At the DFT (r2SCAN) level, Ba3MnO4 (Fm-3m) shows a calculated density of 5.79 g/cm3, a signed distance to the hull of all other phases (positive above) of 367 meV per atom and a cohesive energy (E_coh) of 4.81 eV per atom.
At the r2SCAN+U level, Sr5Co2Fe2O11 (I4/mmm) shows a calculated density of 5.26 g/cm3.
According to r2SCAN+rVV10, TlHgAu(CN)3 (C2/m) has a calculated density of 6.74 g/cm3, a signed distance to the hull of all other phases (positive above) of 376 meV per atom and a cohesive energy (E_coh) of 4.59 eV per atom.
According to DFT (r2SCAN), NaLi2Tl3F12 (P3) has a calculated density of 7.24 g/cm3 and a cohesive energy (E_coh) of 3.54 eV per atom.
According to DFT (PBE), Gd4Mg3Ag9 (Pm-3m) has a calculated density of 7.92 g/cm3, a cohesive energy (E_coh) of 2.90 eV per atom and a N(EF) of 0.75 per eV per atom.
At the DFT (PBE) level, ZrNi (I4/m) (no spin) shows a calculated density of 7.53 g/cm3, a cohesive energy (E_coh) of 5.85 eV per atom and a N(EF) of 1.17 per eV per atom. Experiment gives ZrNi (B33 (CrB type), Cmcm) a cohesive energy of 5.88 eV per atom.
According to DFT (r2SCAN), Be4SiN4 (P63mc) has a calculated density of 2.95 g/cm3, a signed distance to the hull of all other phases (positive above) of 116 meV per atom and a cohesive energy (E_coh) of 5.52 eV per atom.
At the DFT (r2SCAN) level, ThNiBN (P4/nmm) shows a calculated density of 10.38 g/cm3, a signed distance to the hull of all other phases (positive above) of -7 meV per atom, a cohesive energy (E_coh) of 6.49 eV per atom and a N(EF) of 0.46 per eV per atom.
According to hybrid DFT (HSE06), BiCuIn2Te2 (I-4m2) has a calculated density of 6.33 g/cm3.
According to r2SCAN+rVV10, Zr(BH4)4 (P-43m) has a calculated density of 1.30 g/cm3, a signed distance to the hull of all other phases (positive above) of -19 meV per atom and a cohesive energy (E_coh) of 3.46 eV per atom. In experiments on it, the density is 1.13 g/cm³.
At the DFT (r2SCAN) level, YMnGa (P4/nmm) shows a calculated density of 5.69 g/cm3, a cohesive energy (E_coh) of 3.91 eV per atom and a N(EF) of 0.461 per eV per atom.
According to DFT (r2SCAN), ScZrN2 (P4/mmm) has a calculated density of 5.83 g/cm3, a signed distance to the hull of all other phases (positive above) of -7 meV per atom, a cohesive energy (E_coh) of 6.93 eV per atom and a N(EF) of 0.21 per eV per atom.